Simulation summary

MgLa<sub>2</sub>Y (space group P4mm, #99), neutral La<sub>Mg</sub>, 32-atom simulation cell by GGA-PBEsol => D(E) averaged from about 0.4 eV below to about 0.4 eV above E<sub>F</sub> 1.298 states/eV per atom
(110) La<sub>3</sub>Ni<sub>2</sub>Si<sub>3</sub> surface (space group Cmcm, #63), 7.6 Å thick by HSE => D(E) averaged from about 0.2 eV below to about 0.2 eV above E<sub>F</sub> 0.506 states/eV per atom